{"compound": "HfSi2", "space_group": "Cmcm", "system": "(010) surface, C49 structure, axes c < a < b, 21.9 Å slab, with a stepped cut in a cell of 3.64 × 7.31 Å, on one of the slab's two faces, for the Si atom 1.73 Å below the outermost atom", "method": "r2SCAN", "q_Bader [e]": -0.91, "nearest-neighbor Si-Si distance [angstrom]": 2.487}
{"compound": "amorphous indium gallium zinc oxide with an atomic ratio of In:Ga:Zn = 2:1:1", "system": "H atom (neighbours Zn at 1.72 Å (which has 3 O), In at 2.14 Å (5 O), In at 2.36 Å (5 O), In at 2.44 Å (5 O); nearest O at 2.62 and 2.69 Å) at an O vacancy holding two H (charge +2; as one H on metal and a hydroxyl; the missing O was bonded to 3 In and 1 Zn; nearest metals Zn at 1.8 Å, In at 2.1 Å, In at 2.4 Å, In at 2.4 Å and Ga at 3.8 Å)", "method": "HSE06 on r²SCAN geometries", "remark": "such values missed their lab check, which had only other elements; a learned potential made the glass", "²H quadrupole coupling C_Q (eQV_zz/h) [MHz]": 0.028, "EFG asymmetry parameter η": 0.25}
{"compound": "capacitor at V = 0 (film: wurtzite Al0.75Y0.25N (0001), both electrodes: NiSi2 (111) with Si termination)", "system": "8 cation planes thick, ordered alloy with zigzag chains of the rarer cation, fluorite-type NiSi2 strained to fit the film, abrupt single-domain model", "method": "PBEsol on r²SCAN+rVV10 geometries", "remark": "the same calculation in HSE06 missed its lab check", "Φn (P pointing away from the interface) [eV]": 1.17, "electron injection barrier at the electrode to which the polarization points [eV]": 0.85, "hole Schottky barrier height with polarization pointing away from the interface [eV]": 1.54, "hole Schottky barrier height with polarization pointing toward the interface [eV]": 1.86}
{"compound": "amorphous InGaZnO4 quenched at 3 K/ps", "system": "O atom (bonded to 2 In, 1 Ga and 1 Zn; 3.10 Å from the defect) at an O vacancy (charge 0; the missing O was bonded to 1 In, 1 Ga and 1 Zn; nearest metals Ga at 1.5 Å, Zn at 1.8 Å, In at 1.8 Å, In at 3.4 Å and Zn at 3.4 Å)", "method": "r2SCAN", "remark": "not checked against measurements; a learned potential made the glass; with the core hole its sign may differ", "initial-state contribution to the O 1s binding energy shift from the average over O atoms in the defect-free film [eV]": -0.09, "O 1s binding energy shift in the initial-state approximation, relative to the same atom without the defect [eV]": 0.08}
{"compound": "amorphous indium gallium zinc oxide with an atomic ratio of In:Ga:Zn = 2:1:2", "system": "O atom (bonded to 3 In and 1 Zn; 3.03 Å from the defect) at an O vacancy (charge 0; the missing O was bonded to 2 Ga and 1 Zn; nearest metals Ga at 1.4 Å, Ga at 1.7 Å, Zn at 2.0 Å, Zn at 3.0 Å and In at 3.2 Å)", "method": "r2SCAN", "remark": "such values missed their lab check; a learned potential made the glass", "electric quadrupole coupling constant C_Q of the O-17 nucleus [MHz]": 3.55, "EFG asymmetry parameter η": 0.36}
{"compound": "NH2NH adsorbed on Ir(111) precovered with 13.6 F per nm²", "system": "1.03 nm² cell", "method": "RPBE//rev-vdW-DF2", "remark": "the same calculation in rev-vdW-DF2 missed its lab check on clean surfaces", "ΔEf [NH3(g)/H2(g) reference] [eV]": 0.25, "ΔΔE_ads vs. clean surface (positive = weaker binding) [eV]": -1.16}
{"compound": "decomposition of adsorbed Co(C2H4)Cl to adsorbed CoCl and adsorbed C2H4 on the Co(0001) surface", "method": "harmonic transition-state theory on r²SCAN+rVV10//rev-vdW-DF2", "remark": "the same calculation in rev-vdW-DF2 missed its lab check on barriers", "log10 of the forward rate constant in s⁻¹ at 200 °C": 10.9, "log10 of the forward rate constant in s⁻¹ at 300 °C": 11.2, "log10 of the forward rate constant in s⁻¹ at 400 °C": 11.5, "log10 kb (s⁻¹ per site, unit coverages) at 300 °C": 11.7}
{"compound": "Pca2₁ HfO2 with 3.12% Mg on cation sites, compensated by vacancies on 1.56% of O sites", "system": "(111) growth plane, +1% biaxial strain, disorder represented by a single quasi-random Hf31MgO63 supercell", "method": "HSE06 on r²SCAN+rVV10 geometries", "remark": "not checked against measurements", "theoretical Eg (counting any defect levels) [eV]": 5.36}
{"compound": "two-atom system of uncharged Li and Se in free space", "system": "lowest-energy electronic solution found, head-on encounter, energy as ECM", "method": "scalar-relativistic MP2", "remark": "not checked against measurements", "internuclear separation at closest approach for E = 1 eV [angstrom]": 1.540, "internuclear separation at closest approach for E = 3 eV [angstrom]": 1.428, "internuclear separation at closest approach for E = 10 eV [angstrom]": 1.209, "internuclear separation at closest approach for E = 30 eV [angstrom]": 0.935, "internuclear separation at closest approach for E = 100 eV [angstrom]": 0.667, "internuclear separation at closest approach for E = 300 eV [angstrom]": 0.4674}
{"compound": "diamond-cubic Ge", "system": "substitutional Cu impurity (Cu_Ge), defect charge -3, conc. 1E20 cm-3, temp. 300 K, relaxation-time approx., w/o free-carrier scattering", "method": "r²SCAN + T-matrix and Boltzmann transport", "remark": "this method missed its lab check on dopants that give free carriers; sensitive to a small gap between the defect's levels", "50% accumulation frequency of the lattice thermal conductivity [THz]": 1.2, "MFP at the 50% point of the phonon thermal conductivity accumulation function [nm]": 480}
{"compound": "cubic ordered ZnSe0.25S0.75", "space_group": "P-43m", "system": "As dopant on a Se site (As_Se), ordered phase of the alloy", "method": "DD-RSH-CAM", "minimum As–Zn interatomic distance in charge state 0 [angstrom]": 2.43, "As off-site displacement, q = 0 [angstrom]": 0.03, "minimum As–Zn interatomic distance in charge state -1 [angstrom]": 2.35, "As off-site displacement, q = -1 [angstrom]": 0.01}
{"compound": "hydrogen-terminated Si0.5Ge0.5(100) (2×1 reconstruction, one hydrogen atom at each end of every dimer)", "system": "loss peak (mostly the Si-H stretch of SiH bonded to two Ge and Si) in the infrared difference spectrum (after less before, reacting groups only, field normal to the surface, 20 cm-1 line width) of the step Si-H* + Hf(NMe2)4 → Si-Hf(NMe2)3* + HNMe2, 1.2 nm² surface cell", "method": "r²SCAN+rVV10", "remark": "not checked against measurements; this method's intensities are noisy on Si and Ge, and weak ones by twofold or more; one random arrangement of the alloy; the product may have lower forms", "IIR lost per cell (one line of equal height) [km/mol]": 57}
{"compound": "SiH2Cl* on Co/Si-terminated CoSi(100) precovered with 8.5 Cl*/nm²", "system": "supercell area of 1.17 nm²", "method": "optB88-vdW//rev-vdW-DF2", "remark": "the same calculation in rev-vdW-DF2 missed its lab check on clean surfaces; the surface itself rearranges; the layer rearranges into a higher form than its reference, and a lower one may exist", "reaction energy to form it from the gases SiH4, HCl and H2 [eV]": -0.41, "ΔΔE_ads vs. clean surface (positive = weaker binding) [eV]": 1.71}
{"compound": "free-standing (011) slab of polar orthorhombic (Pca21) ZrO2 with 8 cation layers", "system": "polar axis ∥ c, O→N substitution on the (+) face and H⁺ added on the (−) face, 1 each per cell (38 Å²)", "method": "LDA on r²SCAN+rVV10 geometries", "remark": "not checked against measurements", "specific surface energy (mean of both faces, relative to the crystal and free NH3 and H2O at 0 K) [J/m^2]": 1.88, "excess energy over the bulk monoclinic (P21/c) polymorph and free NH3 and H2O molecules at 0 K [meV per cation]": 595.5, "total energy of the corresponding bulk phase relative to the bulk m-phase (P21/c) [meV per cation]": 40.1}
{"compound": "amorphous In-Ga-O with In:Ga = 3:1", "system": "In atom (neighbours O at 2.12, 2.14, 2.15, 2.19 and 2.56 Å; H at 1.82 Å; nearest metal In at 3.13 Å; 1.82 Å from the defect) at interstitial H (charge -1; as H on metal; nearest metals In at 1.8 Å, In at 1.9 Å, Ga at 3.1 Å, In at 3.2 Å and In at 3.4 Å)", "method": "LAK on r²SCAN geometries", "remark": "such values missed their lab check, which had only other elements; a learned potential made the glass; usually not the lowest form at this charge; includes a lasting rearrangement of the glass", "¹¹⁵In quadrupolar coupling constant C_Q [MHz]": 225, "EFG asymmetry parameter η": 0.26}
{"compound": "the reaction WO(Cp)* → WO* + (Cp)* on W(110)", "method": "optB88-vdW//rev-vdW-DF2", "remark": "this method puts whole depositions too far uphill", "ΔrE for separately adsorbed species [eV]": 0.51}